Calculated properties

a free-standing (001) slab of polar orthorhombic (Pca21) Hf₀.₅Zr₀.₅O₂ with 2 cation layers (c-axis polarization, alternating hafnium and zirconium planes, H₂O uptake of 2 per 26 Å² per side) was studied in LDA on r²SCAN+rVV10 geometries (remark: not checked against measurements; includes the effect of the field from its faces' net charge; it may have no barrier to the lower form; only metastable), where its surface excess energy per unit area relative to the parent crystal and gaseous H₂O at 0 K, averaged over both sides equals -0.471 J/m^2 and its total energy referenced to the bulk monoclinic (P21/c) crystal and isolated H₂O molecules at T = 0 K equals -344.9 meV per cation. Within one-shot HSE06 on r²SCAN+rVV10 orbitals and geometries, a free-standing (011) slab of polar orthorhombic (Pca21) ZrO₂ with 8 cation layers (polarized along c, with F⁻ adsorbates on the positive surface and fluorine substituted for oxygen on the negative, each at a coverage of 2 per 38 Å²) (remark: not checked against measurements; includes the effect of the field from its faces' net charge; it may have no barrier to the lower form; only metastable) is found to have a surface excess energy per unit area, averaged over the top and bottom surfaces and referenced to the crystal and free HF and H₂O at 0 K of 0.600 J/m^2 and a ΔE vs. bulk m-phase (P21/c) and free HF and H₂O at 0 K of 239.6 meV per cation. Within PBEsol on r²SCAN+rVV10 geometries, a free-standing (111) slab of polar orthorhombic (Pca21) HfO₂ with 5 cation layers (polarization along c, chlorine substituted for oxygen 2:1 on both surfaces, 1 O replaced per surface per 45 Å² cell) (remark: not checked against measurements; includes the effect of the field from its faces' net charge) is found to have a surface excess energy per unit area, averaged over the top and bottom surfaces and referenced to the crystal and free HCl and H₂O at 0 K of 0.844 J/m^2, a ΔE vs. bulk m-phase (P21/c) and free HCl and H₂O at 0 K of 296.6 meV per cation and a ΔE_rxn per O exchanged for 2 Cl (clean-slab reference, HCl consumed, H₂O formed, negative if favored) of -1.621 eV.